MACE-MPA-0 (machine-learned potential) gives SrPbHf2O6 [I-42m] a lowest optical phonon at the zone centre (negative if imaginary) of -78.87 cm⁻¹. PET-OMat-S+D3(BJ) (machine-learned potential) gives ordered W0.75Mo0.25S2 [Imm2, no. 44] (-1% biaxial strain in the (010) plane) a volume of 17.3 Å³ per atom.